We ran HSE06 on the Sn-N pair (SnGa–NAs) in zincblende GaAs (minimum-energy configuration at every charge state) and found that its minimum principal component of the elastic dipole tensor for q = 0 (positive = expansive) is -9.0 eV, its median of the three elastic dipole tensor eigenvalues for the defect with charge 0 (positive when the crystal tends to expand) is -9.0 eV and its highest principal component of the elastic dipole tensor, P<sub>max</sub> (charge state 0, positive for expansion of the host) is -1.8 eV.

When the reaction Cl(g) → Cl(surface) on initially unpassivated 4H-SiC(11-20) with 1.9 nm⁻² adsorbed Cl (cell area 1.07 nm²) is calculated with HSE06//r²SCAN+rVV10 (remark: r2SCAN+rVV10 missed its lab check on metals), the average ΔE of reaction over the coverage range from zero to the present coverage is -3.44 eV.